Compound  Space group  Case  Theory  Result
intermetallic BaCaZn  P4/mmm  Sr substitutional on Ba (Sr_Ba), 25% Sr doping  r²SCAN  density of states within about 0.4 eV of the Fermi energy 0.838 states/eV per atom
Hf4PtPd  P4/mmm  Ti substituting for Hf (next to 9 Hf, 1 Pd and 4 Pt), 12.5% Ti  optB88-vdW  density of states within about 0.4 eV of the Fermi energy 0.630 states/eV per atom
Ge2Si5C5Sn2  R3m  -  rev-vdW-DF2  density of states within about 0.4 eV of the Fermi energy 0.127 states/eV per atom
AgInSe2  R-3m  Te substituting for Se, 1 in 26  HSE06  density of states within about 0.4 eV of the Fermi energy 0.245 states/eV per atom
zirconium tantalum niobium nitride (Zr4TaNb3N8)  Amm2  neutral O interstitial (O_i), 32 atoms per supercell  optPBE-vdW  density of states within about 0.4 eV of the Fermi energy 0.354 states/eV per atom
intermetallic Pt2AgGa2  P4/mbm  -  r2SCAN+SOC  density of states within about 0.4 eV of the Fermi energy 0.219 states/eV per atom
yttrium manganese carbide (YMnC2)  P63/mmc  neutral missing C atom (V_C), 32 atoms per supercell  HSE06  density of states within about 0.4 eV of the Fermi energy 0.222 states/eV per atom; spin polarization near the Fermi level -14.97 %; maximum site-projected spin moment 3.528 Bohr magnetons
ScZr3O  Pm-3m  -  HSE06  density of states within about 0.4 eV of the Fermi energy 0.701 states/eV per atom
zirconium rhodium phosphide (ZrRhP)  Pnma  Fe substitutional on Rh (Fe_Rh), 1 out of 8  LDA  density of states within about 0.4 eV of the Fermi energy 0.392 states/eV per atom
MgCo2As2  Fmmm  -  GGA-PBEsol  density of states within about 0.4 eV of the Fermi energy 0.585 states/eV per atom; spin polarization near the Fermi level -0.55 %; shear modulus (VRH average) 32.27 GPa; Hill Young's modulus E_H 88.93 GPa; maximum site-projected spin moment 0.505 Bohr magnetons; ν_H 0.378
rhodium nickel phosphide (RhNiP)  P4/nmm  Au substitutional on Ni (Au_Ni), 1 out of 8  r²SCAN  density of states within about 0.4 eV of the Fermi energy 0.237 states/eV per atom
Cr3Si-type Nb3Rh  -  Co substitutional on Rh (Co_Rh), 1 out of 8  r²SCAN  density of states within about 0.4 eV of the Fermi energy 0.836 states/eV per atom
cobalt platinum germanide (CoPtGe4)  R-3m  Ni substitutional on Pt (Ni_Pt), 1 out of 4  GGA-PBEsol  density of states within about 0.4 eV of the Fermi energy 0.344 states/eV per atom
tetragonal YSi2  -  Ag substitutional on Si (Ag_Si), 1 out of 20  r2SCAN+SOC  density of states within about 0.4 eV of the Fermi energy 0.390 states/eV per atom
calcium rhodium phosphide (Ca2Rh3P)  R-3m  neutral missing Ca atom (V_Ca), 24 atoms per supercell  OFR2  density of states within about 0.4 eV of the Fermi energy 0.537 states/eV per atom
intermetallic Rh6PtGa  C2/m  -  GGA-PBEsol  density of states within about 0.4 eV of the Fermi energy 1.215 states/eV per atom
strontium palladium antimonide (SrPdSb)  I41md  Na substitutional on Sr (Na_Sr), 1 out of 10  r2SCAN+D3(BJ)  density of states within about 0.4 eV of the Fermi energy 0.435 states/eV per atom
Ba8Pd3P  R-3m  neutral P-on-Pd antisite, 24-atom cell  r²SCAN  density of states within about 0.4 eV of the Fermi energy 0.738 states/eV per atom
strontium copper oxide (SrCu2O3)  Pmmn  -  r²SCAN  density of states within about 0.4 eV of the Fermi energy 0.297 states/eV per atom
RhPdNiAl  F-43m  neutral Pd-on-Al antisite, 32-atom cell  LDA  density of states within about 0.4 eV of the Fermi energy 1.276 states/eV per atom; spin polarization near the Fermi level -33.24 %; maximum site-projected spin moment 0.580 Bohr magnetons
Nb4CuSi  P4/mcc  Pt substituting for Cu, 1 in 4  GGA-PBEsol  density of states within about 0.4 eV of the Fermi energy 0.862 states/eV per atom
titanium selenide (Ti5Se4)  I4/m  Ce substitutional on Ti (Ce_Ti) (12-fold site), 1 out of 15  PBEsol+SOC  density of states within about 0.4 eV of the Fermi energy 0.755 states/eV per atom
intermetallic TaCo6Al  P-6m2  -  HSE06  density of states within about 0.4 eV of the Fermi energy 0.258 states/eV per atom; spin polarization near the Fermi level -6.29 %; maximum site-projected spin moment 1.665 Bohr magnetons
intermetallic Rh2In2Sn  P4/mbm  Si substitutional on Sn (Si_Sn), 1 out of 6  HSE06  density of states within about 0.4 eV of the Fermi energy 0.337 states/eV per atom